Calculated properties

formula, space group, functional, result
FeGeSbO₆, "P-31c, No. 163", r²SCAN+U, Bader volume averaged over Fe sites 8.0 Å^3; Bader volume averaged over Ge sites 6.0 Å^3; Bader volume averaged over Sb sites 8.8 Å^3; Bader volume averaged over O sites 11.9 Å^3
UO₂(SeO₄), "P2₁/c, No. 14", DFT-r2SCAN, mean Bader charge on uranium atoms 3.15 e; mean Bader charge on selenium atoms 3.07 e; mean Bader charge on oxygen atoms -1.04 e